DFT results

HgLi2Cl4 [Imma]
functional: r²SCAN+rVV10
formation energy: -1.55 eV/atom

RhPrS3 [Cmcm]
functional: r²SCAN
formation energy: -1.45 eV/atom

CrTb8Te13Cl [Cmc21]
functional: r²SCAN
formation energy: -1.59 eV/atom

Rb4W4O13 [P4/mmm]
functional: r²SCAN
formation energy: -2.27 eV/atom

SrGeP2O8 [C2/m]
functional: r²SCANh
formation energy: -2.58 eV/atom

MnMg22Cu2O28 [C2/m]
functional: r²SCAN+U
formation energy: -2.68 eV/atom

Sc2LuGe3 [Cmcm]
functional: r²SCAN
formation energy: -0.88 eV/atom

Ga2ZnGeN4 [I-4]
functional: r²SCAN
formation energy: -0.48 eV/atom

Ta5Tm6C11 [C2/m]
functional: r²SCAN
formation energy: -0.69 eV/atom

PbHf12MgGe4C6 [P-6]
functional: r²SCAN
formation energy: -0.81 eV/atom

2Ha-tantalum(IV) selenide
functional: r²SCAN+rVV10
formation energy: -0.94 eV/atom

Tl2Ga4O9 [P3c1]
functional: r²SCAN
formation energy: -1.58 eV/atom

Cu3Zr3GeSi2 [Fmmm]
functional: r²SCAN
formation energy: -0.68 eV/atom

NiGeAs [Pmn21]
functional: r²SCAN
formation energy: -0.19 eV/atom

Al5NaON5H [C2/m]
functional: r²SCAN
formation energy: -1.55 eV/atom

GaAlSb2 [I-42d]
functional: HSE06+D3
formation energy: -0.18 eV/atom

V2Ti2Cr2O9 [P-3c1]
functional: HSE
formation energy: -2.73 eV/atom

IrBi18Y5O36 [P-3]
functional: r²SCAN
formation energy: -1.74 eV/atom

AuAgBaGeS4 [C2]
functional: r²SCAN
formation energy: -0.90 eV/atom

NbMoAs2S4 [P21/m]
functional: r²SCAN
formation energy: -0.79 eV/atom

InGeAsO6 [P312]
functional: HSE
formation energy: -1.55 eV/atom

Nb6Sb4HTe10 [Cm], without spin polarization
functional: r²SCAN+rVV10
formation energy: -0.41 eV/atom

Al4RhRa [P4/nbm]
functional: r²SCAN
formation energy: -0.31 eV/atom

Sr2SnSiN4 [P21]
functional: r²SCAN
formation energy: -0.89 eV/atom